β-Si₃N₄(101̄0) covered with NH₂ (4.5 nm⁻²) and NH (4.5 nm⁻²), band of the bend of NH bonded to Hf and Si (one mode per cell) at the reacting site after the step N-H* + HfCl4 → N-HfCl3* + HCl, cell covering 1.3 square nanometres | PBEsol (remark: not checked against measurements; the product may have lower forms) | infrared intensity (per cell, field normal to the surface) 68 km/mol
bare (110)-oriented RuO₂ surface, ordered monolayer of the thiol C18H38S (R-SH → RS* + H*, R = octadecyl, H* on a surface anion), 3.4 molecules/nm², 2 per cell | r2SCAN+rVV10 on rev-vdW-DF2 geometries (remark: not checked against measurements; r2SCAN+rVV10's magnetism here may be an artefact; without spin, though the layer may be magnetic) | reaction energy per molecule (from the uncoated surface and the gas, negative if favourable) -3.67 eV
monoclinic ZrO2 (P21/c), Al on Zr's site next to Si on Zr's site, charge -1, atom: Al with 6 O at 1.86 to 2.00 Å, part of the defect | r2SCAN | Bader charge of Al (ground state) 2.52 e
gaseous PH2(NH2), name: aminophosphine | G0W0@ωB97X-D3(BJ)//ωB97X-D3(BJ) | binding energy of occupied level 1 (counted from the highest, with levels of like energy grouped) 9.9 eV | binding energy of occupied level 2 (counted from the highest, with levels of like energy grouped) 10.3 eV | binding energy of occupied level 3 (counted from the highest, with levels of like energy grouped) 13.8 eV | binding energy of occupied level 4 (counted from the highest, with levels of like energy grouped) 15.0 eV | binding energy of occupied level 5 (counted from the highest, with levels of like energy grouped) 17.4 eV
freestanding (111)-oriented Hf₀.₅Zr₀.₅O₂ thin film 6 cation layers thick, cut from the ferroelectric orthorhombic Pca2_1 phase, polar c axis, alternate Hf and Zr layers, 1 × 2 in-plane cell, OH⁻/H⁺ passivation (2 of each, OH⁻ on the positive face, H⁺ on the negative face), 2 Y-for-Hf substitution and 1 O vacancy per 91 Å² cell, dopants in the outermost cation plane at the positive face | one-shot HSE06 on r2SCAN+rVV10 orbitals and geometries (remark: not checked against measurements; includes a lasting rearrangement of the host) | solution energy (taking up bixbyite Y2O3 and giving off monoclinic HfO2) -1.134 eV per Y
anatase-phase TiO₂ (space group I41/amd) with 3.12% of the Ti atoms replaced by Ge (9.1×10²⁰ cm⁻³), without spin-orbit coupling, periodic arrangement of neutral dopant atoms, undoped bulk r2SCAN cell dimensions | LAK on r2SCAN geometries (remark: not checked against measurements) | number of free carriers per dopant in the host's bands 0.00
pristine GaAs(110) surface with −1.5% strain applied in the surface plane, reaction PH3(g) → PH2* + H* (dissociative adsorption; PH2 goes to the Ga atom and H to the As atom) at two bonded surface atoms (bare Ga and bare As), cell cross-section 1.31 nm² parallel to the surface | ωB97M-V//r2SCAN+rVV10 (remark: not checked against measurements) | adsorption energy before reaction (negative if bound) -0.77 eV | reaction energy (from the separated reactants to the product) -0.50 eV
H abstraction from HCOOH* to give COOH* and H* on Mo(321) bearing 1.2 PhEt per nm², 1.67 nm² cell, PhEt: ethylbenzene | RPBE//rev-vdW-DF2 (remark: the clean surface's cell may differ in width) | energy of the transition state less that on the clean surface, both relative to the gas 0.14 eV